First-principles data

An isolated sheet of arsenic trioxide was studied in PBEsol, where its electron affinity (EA) equals 1.93 eV.

A sheet of Hf2ZrS2Se4 (+2% biaxial strain in its plane) was studied in LDA, where its electron affinity (EA) equals 5.32 eV.

An isolated sheet of InSbSeTe<sub>2</sub> was studied in LDA (remark: doubtful), where its electron affinity (EA) equals 5.10 eV.

Within PBE, an isolated sheet of zinc tin bromide (ZnSnBr<sub>6</sub>) (on the lattice of ZnGeBr6) is found to have an electron affinity (EA) of 5.07 eV.

A sheet of BiSb3Se6 was studied in HSE06@PBE, where its electron affinity (EA) equals 4.68 eV.

Within PBE0@PBE, a sheet of Hf2ZrSe6 is found to have an electron affinity (EA) of 4.33 eV.

A free-standing 2D crystal of Ga4TeSeS2 was studied in PBE+D3(BJ) (remark: doubtful), where its electron affinity (EA) equals 3.74 eV.

An isolated sheet of BiSb<sub>3</sub>Te<sub>6</sub> was studied in PBE, where its electron affinity (EA) equals 4.33 eV.

An isolated sheet of hafnium nitride iodide (+2% biaxial strain in its plane) was studied in optB88-vdW, where its electron affinity (EA) equals 4.41 eV.

Within PBE, a sheet of Zr2SSe3 is found to have an electron affinity (EA) of 5.14 eV.

Within PBEsol, an isolated sheet of In<sub>2</sub>PBr (+1.2% biaxial strain in its plane) is found to have an electron affinity (EA) of 5.42 eV.

Within PBEsol, an isolated sheet of molybdenum ditelluride is found to have an electron affinity (EA) of 3.74 eV.

Within PBE, an isolated sheet of InBiPCl (remark: doubtful) is found to have an electron affinity (EA) of 5.24 eV.

An isolated sheet of SnSb<sub>2</sub>S<sub>2</sub>Te<sub>2</sub> was studied in PBE (remark: doubtful), where its electron affinity (EA) equals 4.12 eV.

An isolated sheet of YInTe<sub>2</sub>Cl<sub>2</sub> was studied in RPBE (remark: doubtful), where its electron affinity (EA) equals 3.75 eV.

A sheet of GaSe was studied in r²SCAN+D3(BJ), where its electron affinity (EA) equals 3.50 eV.

Within PBE, an isolated sheet of WMoS<sub>2</sub>Se<sub>2</sub> (+0.8% uniaxial strain along a shortest lattice vector) is found to have an electron affinity (EA) of 4.03 eV.

Within PW91, an isolated sheet of hafnium tin selenide (HfSn<sub>2</sub>Se<sub>6</sub>) (+1.5% biaxial strain in its plane) is found to have an electron affinity (EA) of 5.62 eV.

Within LDA, a sheet of MoO3 (+2% biaxial strain in its plane) is found to have an electron affinity (EA) of 6.80 eV.

An isolated sheet of yttrium iodide was studied in HSE06, where its electron affinity (EA) equals 3.15 eV.

Within SCAN, an isolated sheet of ordered W<sub>0.5</sub>Mo<sub>0.5</sub>Se<sub>2</sub> is found to have an electron affinity (EA) of 3.66 eV.

Within optB88-vdW, a sheet of GeSSe (remark: doubtful) is found to have an electron affinity (EA) of 6.18 eV.

Within PBEsol, an isolated sheet of Sb<sub>2</sub>STe<sub>2</sub> (remark: doubtful) is found to have an electron affinity (EA) of 4.90 eV.

An isolated sheet of silver bismuth chloride (AgBiCl<sub>4</sub>) was studied in r²SCAN, where its electron affinity (EA) equals 4.42 eV.

Within revPBE, an isolated sheet of bismuth telluride is found to have an electron affinity (EA) of 4.47 eV.

A sheet of AsSbSeTe2 was studied in HSE06, where its electron affinity (EA) equals 4.20 eV.

Within r²SCAN, an isolated sheet of titanium disulfide is found to have an electron affinity (EA) of 5.77 eV.

An isolated sheet of GeSb<sub>2</sub>Se<sub>4</sub> was studied in rev-vdW-DF2 (remark: doubtful), where its electron affinity (EA) equals 4.98 eV.

An isolated sheet of SnSb<sub>2</sub>Te<sub>4</sub> (-1.2% biaxial strain in its plane) was studied in HSE06, where its electron affinity (EA) equals 4.10 eV.

An isolated sheet of copper(I) bromide (on the lattice of CuI) was studied in PBEsol+D3, where its electron affinity (EA) equals 3.18 eV.

Within HSE06@PBE, an isolated sheet of germanium selenide (on the lattice of SnSe) is found to have an electron affinity (EA) of 3.68 eV.

A sheet of InGaSSe was studied in PBEsol (remark: doubtful), where its electron affinity (EA) equals 4.44 eV.